DFT results

r²SCAN predicts that In for Ge in the film (site 11, with 4 Ti, 2 Ge and 1 Si as neighbours) at a contact of amorphous Ti0.50(Si,Ge)0.50 on Si0.5Ge0.5, wide sample 4 has a volume change on adding the dopant of 6.16 Å^3, a residual ΔE after dopant removal of 0.00099 eV and an absolute value of the volume change that persists after the dopant is removed of 0.21 Å^3.
r²SCAN (VASP, relaxed) gives P for Si in the film (site 2, with 1 Ti, 2 Ge and 2 Si as neighbours) at a contact of amorphous Ti0.50(Si,Ge)0.50 on Si0.5Ge0.5, sample 15 a segregation energy relative to the bulk of -0.59 eV, an electron barrier height shift of -0.159 eV and a volume change on adding the dopant of -1.94 Å^3.
r²SCAN gives the boron dopant replacing silicon at site 2 of atomic plane 5 (coordinated by 4 Si) at the interface between silicon and amorphous Ti₀.₅₀Si₀.₅₀, sample 5 a volume change on adding the dopant of -10.8 Å^3, a residual ΔE after dopant removal of 0.00020 eV and an absolute value of the volume change that persists after the dopant is removed of 0.0056 Å^3.
r²SCAN (our DFT code, on a learned potential's structure, lead ang: 28, mesh ang: 28, transmission mesh ang: 180) predicts that a (10-11) grain boundary in Ru with C in hole 1 has a resistance-area product of 0.629 fΩ m².
BEEF-vdW (VASP) predicts that oxygen on a monolayer of Pd on Pd on Pt(111) at +2.2% strain has an adsorption energy of oxygen at a coverage of 1/4 ML of -1.15 eV, a differential E_ad of O (θ from 1/4 to 1/2 ML) of -0.71 eV and an incremental adsorption energy of O from 1/2 to 1 ML coverage of 0.25 eV.
r²SCAN gives Ga for Ge in the film (site 6, with 7 Ti and 2 Si as neighbours) at a contact of amorphous Ti0.62(Si,Ge)0.38 on Si0.5Ge0.5, sample 4 a volume change on adding the dopant of 0.532 Å^3, a residual ΔE after dopant removal of 0.00043 eV and an absolute value of the volume change that persists after the dopant is removed of 0.19 Å^3.
kinetic Monte Carlo on the mean of r²SCAN and BEEF-vdW gives the O adlayer formed by exposing a monolayer of Ru on Pt(111) to 300 langmuir of O₂ at 600 K a Θ(O) of 0.85 ML.
HSE06 (VASP, on a learned potential's structure, coarse mesh) predicts that the H-doped W Σ7(123) grain boundary (interstitial site 2) has a mean segregation energy ΔE_seg per point defect of -0.92 eV and a boundary energy γ of 2.01 J/m².
the mean of r²SCAN and BEEF-vdW gives oxygen on Nb(110), after 1000 L of O2 at 250 K (remark: a bulk oxide is more stable) an adsorption energy E_ads of the final O adatoms of -3.55 eV and an average E_ads of O of -4.30 eV.
r²SCAN (our DFT code, on a learned potential's structure, grain ang: 15, mesh ang: 32, relaxed ang: 10) gives Ru (112̄2) GB with C_i (site 1) + O_i (site 3) a mean segregation energy ΔE_seg per point defect of -0.69 eV and a boundary energy γ of -0.13 J/m².
r²SCAN (our DFT code, four layers) gives O_ads on (111)-oriented Pt an incremental adsorption energy of O from 1/2 to 1 ML coverage of 0.52 eV.
PET-MAD (a learned potential) predicts that oxygen on Ti(0001) has an adsorption energy of oxygen at a coverage of 1/4 ML of -7.18 eV, a differential E_ad of O (θ from 1/4 to 1/2 ML) of -7.10 eV, an incremental adsorption energy of O from 1/2 to 1 ML coverage of -6.34 eV and an ω_⊥ of adsorbed O at θ = 1/4 ML of 492 cm⁻¹.
BEEF-vdW (VASP) predicts that the O adlayer formed by exposing a monolayer of Ru on Re(0001) to 30 langmuir of O₂ at 400 K has an adsorption energy E_ads of the final O adatoms of -1.82 eV and an average E_ads of O of -2.38 eV.
HSE06+SOC gives substitutional As on Ge site 4, coordinated by 2 Ti, 2 Ge and 1 Si, in atomic layer 1 of the Si₀.₅Ge₀.₅/amorphous Ti₀.₃₃(Si,Ge)0.67 interface (sample 2) a segregation energy relative to the bulk of -1.03 eV and an electron barrier height shift of -0.298 eV.
r²SCAN (VASP, on a learned potential's structure, cutoff ev: 450, mesh ang: 45, semicore: True) gives a Σ5(210) GB in Mo a boundary energy γ of 2.248 J/m².
HSE06 (CP2K, on relaxed structures, auxiliary basis: admm-tz2p) gives B hopping along Si⁰-Si²⁺-O at a Si(001)/SiO2 interface, model B (entry 34: Si-Si 2.34 Å, Si-O-Si 145°) a formation energy referenced to the atom in crystalline Si of 1.49 eV.
r²SCAN gives S for Ge in plane 5 (site 3, with 1 Ge and 3 Si as neighbours) at a contact of amorphous Ti0.33(Si,Ge)0.67 on Si0.5Ge0.5, sample 4 a volume change on adding the dopant of 4.34 Å^3, a residual ΔE after dopant removal of 0.0015 eV and an absolute value of the volume change that persists after the dopant is removed of 0.21 Å^3.
r²SCAN (CP2K, on a learned potential's structure, mesh ang: 28, transmission mesh ang: 130) predicts that a Σ7(123) grain boundary in Cu with substitutional O at its most open site and a vacancy at its most crowded site has a resistance-area product of 0.739 fΩ m².
r²SCAN (our DFT code, four layers) gives oxygen adsorbed on Sc(0001) strained by -2% an adsorption energy of oxygen at a coverage of 1/4 ML of -6.73 eV.
r²SCAN (our DFT code, unrelaxed, spin orbit: False) gives Sb substituting for Si in atomic layer 1 of the interface between amorphous Ti₀.₅₀Si₀.₅₀ and Si (site 1, coordinated by 3 Ti and 3 Si, sample 11) a segregation energy relative to the bulk of -1.26 eV and an electron barrier height shift of -0.041 eV.
PET-MAD (a learned potential) predicts that oxygen on a monolayer of Ti on Re(0001) at +3% strain has an adsorption energy of oxygen at a coverage of 1/4 ML of -6.68 eV, a differential E_ad of O (θ from 1/4 to 1/2 ML) of -6.75 eV, an incremental adsorption energy of O from 1/2 to 1 ML coverage of -6.17 eV and an ω_⊥ of adsorbed O at θ = 1/4 ML of 505 cm⁻¹.
CCSD(T) (Psi4, basis: cc-pV(T+d)Z) predicts that the insertion of Al(CH₃) into the H₃Si–SH bond has a reaction energy ΔE of -174.05 kJ mol⁻¹.
HSE06+SOC gives Sn for Ge in plane 1 (site 3, with 1 Ni, 1 Ge and 2 Si as neighbours) at a contact of amorphous Ni0.50(Si,Ge)0.50 on Si0.5Ge0.5, sample 2 a segregation energy relative to the bulk of -0.17 eV and an electron barrier height shift of -0.04 eV.
BEEF-vdW (VASP) predicts that oxygen on Rh(111), after 4.6 L of O2 at 450 K has an adsorption energy E_ads of the final O adatoms of -1.69 eV and an average E_ads of O of -1.71 eV.
r²SCAN predicts that Ga substituting for Si in atomic layer 1 of the interface between amorphous Ti₀.₅₀Si₀.₅₀ and Si (site 3, coordinated by 2 Ti and 3 Si, sample 15) has a volume change on adding the dopant of 0.352 Å^3, a residual ΔE after dopant removal of -0.00015 eV and an absolute value of the volume change that persists after the dopant is removed of 0.086 Å^3.
LDA (CP2K, on a learned potential's structure, grid ry: 600, mesh ang: 28, transmission mesh ang: 130) predicts that a Σ11(332) grain boundary in W with P in hole 2 and O in hole 3 has a resistance-area product of 1.652 fΩ m².
RPA (GPAW, k points: 12) gives oxygen on a monolayer of Ni on Cu(111) at -1% strain an adsorption energy of oxygen at a coverage of 1/4 ML of -2.35 eV.
r²SCAN (VASP) predicts that the O adlayer formed by exposing a monolayer of Mo on W(110) to 13.7 langmuir of O₂ at 350 K has an adsorption energy E_ads of the final O adatoms of -4.20 eV and an average E_ads of O of -4.40 eV.
HSE06 (CP2K, on a learned potential's structure) gives the Li hop along Si²⁺-O-Si²⁺ at Si(001)/SiO₂ (interface model B, across site 15, ∠Si-O-Si = 143°, q = +1) an energy after the jump minus energy before of -0.100 eV.
HSE06 (our DFT code, free layers: 2, k points: 12, layers: 6) gives oxygen adsorbed on Ir(111) strained by +2% an adsorption energy of oxygen at a coverage of 1/4 ML of -1.75 eV and an adsorbate-induced work function change at 1/4 ML of 0.25 eV.
a tunnelling model on HSE06+SOC gives As for Si in plane 4 (site 4, with 4 Si as neighbours) at a contact of amorphous Ti0.50Si0.50 on Si, sample 14 a decimal logarithm of the specific contact resistivity in ohm cm² of -9.45.
ωB97M-V (PySCF) predicts that attack on F(HO)₂Si–OSiF₃ by two HF molecules has an energy of reaction of -0.144 eV.